When H4Mg3O5 (P-3m1) (+1.6% [1-100] uniaxial strain) is calculated with PBE+D3(BJ), the hole mass (harmonic mean over directions) is 1.242 m_e, the energy relative to the unstrained cell is 0.941 meV/atom and the uniaxial stress, positive in tension is 2.641 GPa.

We ran PBEsol+D3(BJ) on Al3InMg2O8 (Cm) (under biaxial strain of -2.4% in the (100) plane, other dimensions fixed) and found that its hole mass (harmonic mean over directions) is 3.687 m_e.

When GeSiO4 (Pc) (-1.5% biaxial strain in the (001) plane) is calculated with DFT-LDA, the hole mass (harmonic mean over directions) is 3.617 m_e, the energy relative to the unstrained cell is 1.547 meV/atom and the mean in-plane stress, positive in tension is -0.789 GPa.

We ran GLLB-SC on BaGe2MgO8Sr2 (P-3m1) (-3% (0001) biaxial strain) (remark: doubtful) and found that its hole mass (harmonic mean over directions) is 1.708 m_e.